Crystal  Symmetry  Case  Method  Remark  Result  experimental value
CuInSSe  I212121  -  DFT-LDA  -  first-shell Se bond distance (max.) 2.574 Å  -
rutile titanium dioxide  P42/mnm  under an applied pressure of 7.5 GPa  HSE06 hybrid DFT  -  calculated lowest direct band-gap energy E_dir 3.373 eV  TiO2 (rutile, P42/mnm) at ambient pressure: smallest direct gap = 3.2 eV
CeB6  Pm-3m  +1% uniaxial strain along [111]  PBEsol+D3(BJ)  doubtful  average DOS within approximately ±0.2 eV of the Fermi level 0.691 states/eV per atom; spin polarization around the Fermi energy 59.06 %  -
yttrium scandium gallium nitride (Y6ScGaN8)  C2/m  -  DFT (PBE)  -  formation energy from the elements -1.47 eV/atom  -
gallium chloride (Ga4Cl7)  R-3m  under an applied pressure of 4 GPa  rev-vdW-DF2  -  directionally averaged hole effective mass (harmonic mean) 2.033 m₀  -
nickel phosphorus trisulfide  -  isolated sheet, ε_biax = +4.5% in plane  r2SCAN meta-GGA  doubtful  average DOS within approximately ±0.2 eV of the Fermi level 0.711 states/eV per atom; strain energy 42.39 meV/atom; mean in-plane 2D stress (positive = tensile) 4.705 N/m  -
MnCo4Ni3  P-4m2  -  DFT (PBE)  -  lattice constant a 3.550 Å; c-axis lattice parameter 7.052 Å; density ρ 8.720 g cm⁻³; nearest-neighbor distance averaged over all atoms 2.477 Å  -
Ag2NiSn  Pmmn  -  DFT (PBE)  -  average DOS within approximately ±0.2 eV of the Fermi level 0.424 states/eV per atom  -
Pb1 S1 Se1 Zn1  Pmm2  -  MACE-MPA-0 (machine-learned potential)  -  formation energy from the elements -0.46 eV/atom  -
GaAlP2  P3m1  -  PET-OMAD-S (machine-learned potential)  without LO-TO splitting  highest optical phonon frequency at Γ 430 cm^-1  -
scandium indium aluminum nitride (ScInAl2N4)  P2/m  applied [001]–[010] shear of +3.6%  DFT (PBEsol)  -  nearest-neighbor distance averaged over all atoms 2.099 Å; minimum first-shell distance around In 2.240 Å; first-shell In bond distance (max.) 2.294 Å  -
strontium zirconate  Pm-3m  under an applied pressure of 20 GPa  rev-vdW-DF2  -  electron effective mass m* 0.44 m₀  -
magnesium cadmium tin oxide (MgCdSn2O6)  R3  +1% equibiaxial strain in (0001)  HSE06@PBE  -  calculated lowest direct band-gap energy E_dir 3.098 eV  -
molybdenum cobalt nickel silicide (MoCoNiSi3)  R3m  -0.8% equibiaxial strain in (0001)  DFT (PBEsol)  -  average DOS within approximately ±0.2 eV of the Fermi level 0.593 states/eV per atom; strain energy 1.402 meV/atom; average in-plane stress (σ_xx + σ_yy)/2 (tensile > 0) -2.427 GPa  -
hafnium zirconium titanium oxide (HfZrTi2O8)  P-4m2  -2.4% equibiaxial strain in (110)  GW (G0W0 from PBE)  -  calculated E_g 3.85 eV  -
cerium lanthanum telluride (CeLaTe6)  -  isolated sheet, ε_biax = +0.5% in plane  DFT (PBEsol)  -  WF 4.78 eV  -